Calculated properties

PBEsol+U run on Hf₄ZrTiN₄O₆ in Cm (remark: doubtful: it includes the strain energy of another functional's geometry) finished: energy of mixing from Hf2TiN2O3 and Hf2ZrN2O3 in the Amm2 structure = 2.884 meV/atom